At the r2SCAN+rVV10 level, missing O atom near the interface of amorphous SiO2 with amorphous InGaZnO4, atomistic model 2 (5.4 Å into the amorphous SiO2 from interface 1, total charge 0, reaction: Si-Si + H2S → Si-SH + H-Si) (remark: one path at one site in one model; an end point may not be fully relaxed; the path dips below its start; not checked against measurements) shows an energy of the initial state relative to the neutral site alone and H2S in the gas of -0.23 eV.